gaseous CoCp(chd)⁺, doublet, cation of: (1,3-cyclohexadiene)(cyclopentadienyl)cobalt | ωB97X-D3(BJ) | Hirshfeld charge q(Co): 0.21 e | q$_{Hirshfeld}$(Cp): 0.29 e | Hirshfeld charge on the 1,3-cyclohexadiene ligand: 0.51 e | Hirshfeld N$_{α}$ − N$_{β}$ for the Co atom: 0.92 | Cp spin population (Hirshfeld): 0.03 | Hirshfeld spin population on the 1,3-cyclohexadiene ligand: 0.05
reaction Co(acac)3* → Co(CH3C(O)CHC(CH2)O)(acac)2* + H* on Co/Si-terminated CoSi(100) precovered with 10.2 H per nm², 1.56 nm² cell, acac: acetylacetonate | optB88-vdW//rev-vdW-DF2 (remark: the same calculation in rev-vdW-DF2 missed its lab check on clean surfaces' barriers; it binds differently on the clean surface) | transition-state energy relative to that on the clean surface, both referenced to the gas phase: 1.88 eV
W(CH$_{3}$)$_{6}$ on the Si-terminated tetragonal WSi$_{2}$(112) surface at an initial H coverage of 7.2 atoms/nm², 1.24 nm² cell | optB88-vdW//rev-vdW-DF2 (remark: the same calculation in rev-vdW-DF2 missed its lab check on clean surfaces) | adsorption energy (negative values indicate binding): -0.82 eV | change in adsorption energy relative to the clean surface (positive = weaker binding): -0.09 eV
C at an interstitial site near the interface between (0001)-oriented 4H-SiC and its Al$_{2}$O$_{3}$ overlayer, 0.6 Å into the amorphous Al2O3 from interface 2, the C face, (000-1), of 4H-SiC against Al2O3, bonded to 1 C + 1 O at charge +2, bonded to 1 Al + 1 C + 1 O at charge -4 | TASK (remark: one site in one model; one charge is only metastable; includes a wider rearrangement of the stack; the same calculation in HSE06 missed its lab check) | (+2/0) charge transition level above the VBM of 4H-SiC: -0.78 eV | (+1/0) charge transition level above the VBM of 4H-SiC: -2.07 eV
hafnium zirconate (P2$_{1}$), Pd substituting for Hf (Pd$_{\mathrm{Hf}}$), an ordered alloy, in the growth that favours it most, with chemical potentials relative to the elements of -0.08 eV for Pd and -9.21 eV for Hf | r2SCAN with HSE06 band edges (remark: not checked against measurements) | defect formation energy with E$_{F}$ halfway between the VBM and CBM: 1.23 eV
fluorinated α-Al2O3(0001), with 10.2 F per nm², ligand transfer F* + B(CH3)3 → CH3* + BF(CH3)2, which hands CH3 to a top Al atom (originally bonded to 2 O and 2 F), 1.37 nm² cell | transition-state theory on RPBE//r2SCAN+rVV10 (remark: r2SCAN+rVV10 missed its lab check on barriers; the starting site has a lower form) | log10 of the pseudo-first-order rate constant in s⁻¹ per free site, from the gas at 1 Torr and 150 °C: -12.0 | log10 of the pseudo-first-order rate constant in s⁻¹ per free site, from the gas at 1 Torr and 250 °C: -9.7 | log10 of the pseudo-first-order rate constant in s⁻¹ per free site, from the gas at 1 Torr and 350 °C: -8.1
reactant complex (RC) for the ligand-exchange reaction Ga(CH$_{3}$)$_{2}$F + Al(CH$_{3}$)$_{3}$ → Ga(CH$_{3}$)$_{3}$ + Al(CH$_{3}$)$_{2}$F in the gas phase, singlet | ωB97X-D3(BJ) | Ga–F separation for the bond that undergoes scission in the reaction: 1.79 Å | Mayer bond index of the Ga-F bond that the reaction cleaves: 0.92 | Al–C separation for the bond that undergoes scission in the reaction: 2.17 Å | Mayer bond index of the Al-C bond that the reaction cleaves: 0.56 | Ga–C distance (bond formed in the reaction): 2.12 Å | gallium-carbon bond order from Mayer analysis for the bond that the reaction forms: 0.57
alpha-quartz silicon(IV) oxide, Al–As complex (Al$_{\mathrm{Si}}$–As$_{\mathrm{Si}}$), net spin 1 μB at charge +1 and 0 μB at charge 0 | HISS (remark: the carrier changes its orbital on the way; such barriers missed their lab check, and real ones can be far lower) | non-radiative hole-capture barrier by Marcus theory, starting from charge state 0: 0.04 eV
a proton bound to N at the 180° domain wall on (21-30) in wurtzite AlN, an IDB* with a kink every 2½ cells, whose step moves those kinks, charge +1, one defect per 123 Å² of wall | LDA on r2SCAN+rVV10 geometries (remark: not checked against measurements) | barrier to domain-wall motion in the defect-free reference, same wall area: 1.448 eV
amorphous Ga-Zn mixed oxide with a molar Ga-to-Zn ratio of 1:2, Ga atom (bonded to 5 O; to 4 O without the defect; 3.71 Å from the defect) at an O vacancy with one H 2.1 Å away (charge +1; as H on metal; the missing O was bonded to 3 Ga; the metals nearest to the vacant site are Ga at 1.9 Å, Ga at 2.2 Å, Ga at 2.4 Å, Zn at 2.6 Å and Zn at 2.7 Å) | r2SCAN (remark: such values missed their lab check; a learned potential made the glass) | ⁷¹Ga quadrupolar coupling constant C_Q: -21.9 MHz | η (EFG): 0.60
cubic rocksalt (B1) GaN with lithium and tantalum substituting 8.33% and 8.33% of the cations, respectively, stress-free, one quasi-random Ga40Li4Ta4N48 cell | PBEsol (remark: the same calculation in r2SCAN+rVV10 missed its lab check) | total energy difference with respect to the wurtzite phase: 506.5 meV per formula unit
the reaction SiF3I* → SiF2I* + F* on Mo/Si-terminated tetragonal MoSi2(110) | harmonic transition-state theory on optB88-vdW//rev-vdW-DF2 (remark: the same calculation in rev-vdW-DF2 missed its lab check on barriers; only an estimate, as no saddle converged) | log10(k$_{1}$/s⁻¹), forward step, T = 200 °C: 8.0 | log10(k$_{1}$/s⁻¹), forward step, T = 300 °C: 8.8 | log10(k$_{1}$/s⁻¹), forward step, T = 400 °C: 9.4 | log10(k$_{rev}$/s⁻¹) at 300 °C, per site at unit coverages: 0.1 | log10 γ at 300 °C, γ = reaction probability per gas-surface collision: -0.5
m-zirconium(IV) oxide, Sc–Ta complex (Sc$_{\mathrm{Zr}}$–Ta$_{\mathrm{Zr}}$), charge +1, spin 1/2, about C1 symmetry, nucleus: O with 3 Zr at 2.05 to 2.20 Å, 2.71 Å from the atom with the most spin | HSE06 | isotropic ¹⁷O hyperfine constant A$_{iso}$: -10.5 MHz | electron–nuclear dipolar coupling constant T for ¹⁷O (A∥ = A$_{iso}$ + 2T): -9.34 MHz | electric quadrupole interaction constant eQV_zz/h of O-17: -1.49 MHz | quadrupole asymmetry parameter: 0.74 | net spin within the atom's Voronoi cell: 0.053 electrons | s-orbital spin population in the atom's PAW sphere: 0.002 electrons
GaAs(110), with one OH on each top Ga and one H on each top As, reaction O-H* + SiH3(NiPr2) → O-SiH3* + HNiPr2 (first ligand exchange), 1.35 nm² cell | transition-state theory on r2SCAN+rVV10 (remark: this method missed its lab check on barriers) | log10 of the surface reaction rate constant in s⁻¹, starting from the adsorbed state, at 100 °C: 4.1 | log10 of the surface reaction rate constant in s⁻¹, starting from the adsorbed state, at 200 °C: 5.9 | log10 of the surface reaction rate constant in s⁻¹, starting from the adsorbed state, at 300 °C: 7.1 | log10 of the surface reaction rate constant in s⁻¹, starting from the adsorbed state, at 400 °C: 7.9
rhombohedral lanthanum aluminium oxide, F–Mg complex (F$_{\mathrm{O}}$–Mg$_{\mathrm{Al}}$), in its lowest form at each charge | r2SCAN (remark: rough, as the host's stress is far from linear; not checked against measurements) | relaxation volume of the defect with charge 0: 6.6 Å³ | biaxial strain coefficient of the formation energy, (001) plane, tensile strain positive, charge state q = 0: -139 meV/% | rate of change of the formation energy with uniaxial-stress tensile strain along [100], q = 0, lowest value over orientations: -34 meV/% | strain derivative of the defect formation energy for uniaxial stress along [100] (tensile strain positive), charge state 0, maximum over defect orientations: -26 meV/%
an O vacancy near the interface of amorphous Y2O3 on amorphous SiO2, 5.3 Å into the amorphous Y2O3 from interface 1, at a site bonded to 3 Y | HSE06 (remark: one site in one model; a lower structure may be missing; this method missed its lab check; includes rebonding) | vertical CTL (+2 → +1) referenced to the VBM of a-Y$_{2}$O$_{3}$: 4.74 eV | relaxation energy after the vertical transition from charge +2 to +1: 1.21 eV | vertical CTL (+1 → +2) referenced to the VBM of a-Y$_{2}$O$_{3}$: 2.30 eV | relaxation energy after the vertical transition from charge +1 to +2: 1.23 eV | offset ΔQ of the potential energy minima in the configuration coordinate diagram, +2/+1: 6.2 amu^½ Å
O vacancy with added H and F near the interface of HfO2/SiO2 on Si(001), 0.1 Å into the amorphous SiO2 from interface 1, the upper (001) face of Si against SiO2 | HISS (remark: one site in one model; not checked against measurements) | ΔE$_{b}$ (positive if bound) vs. free H and F atoms, charge 0 in both initial and final states: 7.27 eV | binding energy (positive if bound) relative to a free H atom and a free F atom (Fermi level at the VBM of Si): 7.27 eV | binding energy (positive if bound) relative to a free H atom and a free F atom (Fermi level at mid-gap of Si): 7.27 eV | binding energy (positive if bound) relative to a free H atom and a free F atom (Fermi level at the CBM of Si): 7.27 eV
oxygen vacancy with incorporated fluorine near the interface between amorphous Al$_{2}$O$_{3}$ and the amorphous SiO$_{2}$ beneath it, 5.2 Å into the amorphous Al2O3 from interface 1 | HSE06 (remark: one site in one model; a nearby site is lower; a lower state of another sort isn't counted; includes a wider rearrangement of the stack; a lower structure may be missing; not checked against measurements) | passivation reaction energy at the midgap Fermi level of amorphous Al$_{2}$O$_{3}$, chemical potential set by F$_{2}$ molecules (negative if exothermic): -4.86 eV | ΔE$_{pass}$ for HF → passivated defect + 1/2 H$_{2}$, E$_{F}$ at midgap of a-Al$_{2}$O$_{3}$ (negative = exothermic): -1.95 eV
α-gallium sesquioxide (R$\bar{3}$c), Pd interstitial (Pd$_{\mathrm{i}}$) | G0W0 from r2SCAN + r2SCAN relaxation energies (remark: a lower state may be missing; less sure for a partly filled d or f shell; a charge may not be stable; the host's gap may be too narrow; not converged with the cell's size; not checked against measurements) | ε(0/+1) − E$_{v}$: 3.79 eV
C$_{2}$H$_{2}$ adsorbed on the AlCl-precovered (4.4 nm⁻²), Al/Co-terminated CoAl(110) surface, 0.91 nm² cell | RPBE//rev-vdW-DF2 (remark: the same calculation in rev-vdW-DF2 missed its lab check on clean surfaces) | adsorption energy (negative values indicate binding): -2.21 eV | change in adsorption energy relative to the clean surface (positive = weaker binding): 0.10 eV
HF-mediated Ge–Si bond scission in the SiGe model cluster Ge(SiH$_{3}$)(OH)$_{2}$-SiH$_{3}$ in water, no further explicit waters, etchant at 1 mol/L, direct path with no adduct | PBE0-D3(BJ)/SMD//B3LYP-D4 (remark: this method missed its lab check) | ΔG of the reactant complex vs. separated reactants (25 °C): -5.2 kJ/mol | G(TS) − G(separated reactants) at 25 °C for forming Ge-F, breaking Ge-Si and transferring H: 171.8 kJ/mol | ΔG$_{PC}$ relative to isolated reactants (T = 25 °C): -32.5 kJ/mol
clean Ta(110) surface, surface Ta atom (bonded to 10 Ta, and to O and C of the adsorbate; 0.1 Å above the adsorbate-free surface's top heavy atom; one of 5 alike) beside the adsorbed product of the step W(CO)5* → W(CO)4* + CO* (earlier: W(CO)6 dissociates at its bond to CO), coverage 0.81 per nm² | RPBE ΔSCF on r2SCAN+rVV10 geometries (remark: its lab check passed, but had no case like this; the product may have lower forms) | binding energy of the Ta 4f7/2 photoemission line (zero at the Fermi level, calibrated using one measured line): 22.25 eV | Ta 4f7/2 binding energy shift relative to the substrate peak: 0.68 eV
hydrolysis of the Si-P bond of Si(OH)$_{3}$-PH$_{2}$ (a cluster model of phosphorus-doped silicon) in aqueous solution, 3 further explicit waters, in pure water, associative path | ωB97M-V/SMD//B3LYP-D4 (remark: this method missed its lab check) | in vacuo electronic energy contribution to the free energy of activation at 25 °C: 35.5 kJ/mol | implicit solvation term in ΔG‡ (25 °C): -8.0 kJ/mol | ZPE contribution to ΔG‡ at 25 °C: 10.9 kJ/mol | thermal enthalpy contribution to the Gibbs free energy of activation at 25 °C: -5.0 kJ/mol | -TΔS term in the Gibbs free energy barrier at 25 °C: 53.5 kJ/mol
amorphous 1:3:2 indium-gallium-zinc oxide, Ga atom (bonded to 4 O; 3.32 Å from the defect) at interstitial H (charge -1; as H on metal; nearest metals Ga at 1.8 Å, In at 1.9 Å, Ga at 3.1 Å, Ga at 3.3 Å and Ga at 3.3 Å) | r2SCAN (remark: such values missed their lab check; a learned potential made the glass; usually not the lowest form at this charge; includes a lasting rearrangement of the glass) | ⁷¹Ga quadrupolar coupling constant C_Q: -9.4 MHz | η (EFG): 0.33
amorphous 1:4:1 indium-gallium-zinc oxide, O atom (bonded to 2 Ga and 1 Zn; 2.65 Å from the defect) at an O vacancy (charge 0; the missing O was bonded to 2 Ga and 1 Zn; nearest metals Ga at 1.5 Å, Ga at 1.6 Å, Zn at 2.7 Å, Ga at 3.0 Å and Ga at 3.5 Å) | r2SCAN (remark: such values missed their lab check; a learned potential made the glass) | C_Q(¹⁷O): 5.69 MHz | η (EFG): 0.54
(CH3)2NNH2 adsorbed on the Mo(110) surface precovered with 1.7 × 10^14 C6H6/cm², simulation cell of 1.75 nm² in the surface plane | optB88-vdW//rev-vdW-DF2 (remark: the same calculation in rev-vdW-DF2 missed its lab check on clean surfaces) | adsorption energy (negative values indicate binding): -1.43 eV
clean wurtzite ZnO(10$\bar{1}$0) surface, etch step SOCl2(g) → Cl (on 2 Zn) + SOCl (on 1 O and 1 Zn), with the surface's Zn-O formed, and Zn-O parted (SOCl2 breaking its S-Cl bond), 1.34 nm² cell | r2SCAN+rVV10 (remark: a lower product lies off this path) | ΔZPE of reaction, from isolated reactants to product: 0.03 eV
adlayer of CH on Al-terminated D023-ZrAl$_{3}$(110), 1.47 nm² cell | rev-vdW-DF2 (remark: not checked against measurements; the surface itself rearranges; at best metastable in rev-vdW-DF2) | E$_{form}$ per adsorbate (mean, 12.2 nm⁻², reference states CH$_{4}$(g), H$_{2}$(g)): 1.77 eV
the reaction CH3OH* → CH2OH* + H* on Rh(111) precovered with 11.9 F per nm², 1.01 nm² cell | r2SCAN+rVV10//rev-vdW-DF2 (remark: the same calculation in rev-vdW-DF2 missed its lab check on clean surfaces' barriers; the barrier may be too high, as the path starts above the reactants' lowest state; any barrier to entering the layer is left out; only an estimate, as no saddle converged; the slab's lower magnetic state isn't used) | transition-state energy referenced to the vapor-phase reactant: -0.20 eV
otherwise hydrogen-covered silicon (110) face, band of the Si-H stretch of SiH3 bonded to Si (one mode per cell) at the reacting site after the step Si2H6(g) → SiH3* + SiH3* (at two bonded surface atoms (bare Si and bare Ge)), 1.3 nm² cell | PBEsol (remark: the product may have lower forms) | ν̃_harm: 2163 cm^-1
Ga$_{7}$AlAs$_{8}$ (F$\bar{4}$3m), Ta substituting for Al (Ta$_{\mathrm{Al}}$), an ordered alloy | r2SCAN (remark: the spin is unsure) | number of unpaired electrons in the +2 charge state: 0.0 | number of unpaired electrons in the +1 charge state: 1 | number of unpaired electrons in the 0 charge state: 2 | Ta site-projected magnetic moment inside the PAW augmentation sphere, defect charge +1: 0.63 μB | Ta site-projected magnetic moment inside the PAW augmentation sphere, defect charge 0: 1.14 μB
wurtzite AlN (P63mc), Hf on Al's site next to O on N's site, charge -1, spin 1/2, about Cs symmetry, nucleus: Al with 4 N at 1.86 to 1.90 Å, 3.32 Å from the atom with the most spin, mean of 2 alike | DD-PBE0 on HSE06 geometries (remark: the sign means little, as η is near 1) | ²⁷Al quadrupolar coupling constant: -1.87 MHz